Computed values

PBEsol run on tetragonal Sc₄FePt (P4/mmm) finished: formation energy = -0.43 eV per atom
GFN1-xTB (tight binding) run on hexagonal indium arsenide (P6₃/mmc) (remark: doubtful: it relaxed to a cell whose proportions differ from the given one's by over 8%) finished: elastic constant C11 = 53.65 GPa, elastic constant C12 = 112.3 GPa, elastic constant C13 = 88.16 GPa, elastic constant C33 = 167.8 GPa, elastic constant C44 = 78.25 GPa
r2SCAN-L run on trigonal PdNi₆Si₄ (P3m1), on the lattice of PdNi6Ge4 finished: density of states within about 0.4 eV of the Fermi level = 0.565 states/eV per atom
SevenNet-l3i5 (machine-learned potential) run on tetragonal Co₂PtNi₂Al₅ (P4mm) (remark: without LO-TO splitting) finished: highest zone-center phonon frequency = 373 cm⁻¹
PBEsol run on rhombohedral SrCaIrRh₃ (R3m), +1% biaxial strain in the (11-20) plane finished: volume = 18.2 Å³ per atom
r2SCAN run on Cr3Ir4 (I4/mmm) finished: density = 16.67 g/cm³, mean distance to the nearest neighbour = 2.559 Å, lattice constant a = 2.671 Å, lattice constant c = 25.83 Å, mean distance from the Ir site to its 12 nearest neighbours = 2.683 Å
r2SCAN run on Ac2Lu4O8IBr (I4/mmm) finished: hole mass (harmonic mean over directions) = 1.454 m_e
r2SCAN run on hexagonal vanadium digermanide (P6₂22) finished: lattice constant a = 4.777 Å, lattice constant c = 6.563 Å, density = 7.536 g/cm³, mean distance to the nearest neighbour = 2.584 Å, shortest distance from Ge to its first shell of neighbours = 2.582 Å, longest distance from Ge to its first shell of neighbours = 2.765 Å [experiment: a = 4.806, c = 6.634 Å (C40 (CrSi2 type), metastable, synthesized at high pressure, X-ray powder diffraction)]
MACE-MPA-0 (machine-learned potential) run on tetragonal MgCoC₄N₄Se₄ (I4̄) finished: bulk modulus = 9 GPa
PBEsol run on trigonal InBN₂ (P3̄m1) finished: density = 5.030 g/cm³, mean distance to the nearest neighbour = 1.599 Å, lattice constant a = 3.621 Å, lattice constant c = 8.934 Å, mean distance from the B site to its 5 nearest neighbours = 1.835 Å
PBEsol+SOC run on cubic perovskite BaNpO₃ finished: largest spin moment on one atom = 2.657 μB, largest orbital moment on one atom, in size = 2.338 μB
PBEsol+D3(BJ) run on C28H14S2 (P-1) finished: theoretical smallest direct gap = 1.457 eV
r2SCAN+SOC run on hexagonal CrSnO₂ (P6₃/mmc), spins parallel finished: theoretical band gap = 0.00 eV
PBEsol run on tetragonal Sc₃Ag₂In (P4/mmm) finished: density of states within about 0.2 eV of the Fermi level = 0.887 states/eV per atom, shear modulus (Hill average) = 35.39 GPa, Young's modulus (Hill average) = 93.32 GPa, elastic constant C11 = 113.8 GPa, elastic constant C12 = 66.57 GPa, elastic constant C13 = 76.54 GPa
GAM run on rhombohedral ordered YAs₀.₅Sb₀.₅ (R3̄m) finished: volume = 27.7 Å³ per atom
PBEsol run on trigonal Ba₃SrRh₂O₉ (P3̄m1), at 6 GPa finished: volume = 14.4 Å³ per atom